{"formula": "interfacial diffusion of P along the N-terminated Ir(111)–TiN(111) coincidence boundary", "case": "near-coincidence 16:13 cell, rotated through 13.9°, TiN layer under 0.8% and 0.8% in-plane strain", "xc": "DFT (PBEsol)", "remark": "the same calculation in r2SCAN missed its lab check; an idealized interface", "Em of the P–vacancy complex on Ir sites, ∥ [1̄01] [eV]": 2.01, "Em of the P–vacancy complex on Ir sites, ∥ [12̄1] [eV]": 2.01, "activation energy for migration of the P interstitial or interstitialcy along [1̄01] [eV]": 1.55, "activation energy for migration of the P interstitial or interstitialcy along [12̄1] [eV]": 1.55}